Computed values

Within transition-state theory on HSE06-D3(BJ)//r2SCAN+rVV10, the reaction O-H* + Ru(tmm)(CO)3 → O-Ru(CO)3(tmm·H)* (Ru(tmm)(CO)3 = tricarbonyl(trimethylenemethane)ruthenium) at a full inhibitor layer of bis(dimethylamino)dimethylsilane (bound by SiMe2(NMe2)2 + H* → SiC4H12N* + C2H7N; 0.7 per nm²) on model SiOCH: methylated a-SiO2, 2.8 Si-CH3 nm⁻², 1.4 OH nm⁻² (surface cell area 1.45 nm², p = 10 Pa) (remark: not checked against measurements; one patch of a glass that a learned potential made; the product can fall back, so it assumes a further step that takes 1 s; the slab may have a lower form; with estimated vibrations) is found to have a log10 of net reaction events per site per second at 150 °C, disregarding competing reactions of -20.0, a log10 of net reaction events per site per second at 250 °C, disregarding competing reactions of -18.8 and a log10 of net reaction events per site per second at 350 °C, disregarding competing reactions of -18.0.